Calculated properties

formula & space group & theory & V/N [Å^3/atom] \\
\hline
AlCsGaRbS$_4$ & C2, #5 & r²SCAN+SOC & 30.2 \\